{"compound": "ordered Hg0.4Cd0.4Zn0.2Te", "space_group": "I-4m2, tetragonal", "method": "HSE06+SOC", "undoped Seebeck coefficient with scattering by density of states (300 K) [μV/K]": -1001, "undoped Seebeck coefficient with scattering by density of states (600 K) [μV/K]": -500, "undoped Seebeck coefficient with scattering by density of states (900 K) [μV/K]": -328}